Fr2PdF5 [P4/mmm, No. 123] / PET-MAD-S 1.6 (machine-learned potential) / volume 22.0 Å³/atom
Sc4CSeS2 [F222, No. 22] / r2SCAN+D3(BJ)-ATM / volume 17.1 Å³/atom
GeSSe [Ima2, No. 46] / r2SCAN+D3(BJ) / volume 27.8 Å³/atom
Sc2Al3SiGe [P-1], +1.5% biaxial strain in the (001) plane / r2SCAN meta-GGA / volume 17.7 Å³/atom